DFT results

| formula | system | theory | remark | oxygen-17 quadrupolar coupling C_Q [MHz] | EFG asymmetry parameter η |
|---|---|---|---|---|---|
| amorphous InGaZnO4 (cooled at 270 K/ps) | O atom (bonded to 1 In, 1 Ga and 1 Zn; 3.66 Å from the defect) at interstitial H (charge +1; as a hydroxyl; nearest metals Zn at 2.3 Å, In at 2.6 Å, Ga at 2.6 Å, Zn at 2.7 Å and In at 3.0 Å) | r²SCAN | such values missed their lab check; a learned potential made the glass | 5.35 | 0.32 |